Computed values

When the gas-phase reaction CH3CH2CHCH2 → CH2CHCH2 + CH3 is calculated with r²SCAN-D4//PBE0-D3(BJ), the reaction enthalpy Δ<sub>r</sub>H at T = 298 K is 271.9 kJ/mol.

We ran ωB97M-V//PBE0-D3(BJ) on the gas-phase reaction As(OiPr)3 → AsH(OiPr)2 + Me2CO (remark: not checked against measurements) and found that its reaction enthalpy ΔH<sub>r</sub> at T = 298 K is 96.3 kJ/mol, its Δ<sub>r</sub>G (298 K, 1 bar) is 39 kJ/mol, its Δ<sub>r</sub>G (500 K, 1 bar) is -1 kJ/mol and its Δ<sub>r</sub>G (700 K, 1 bar) is -40 kJ/mol.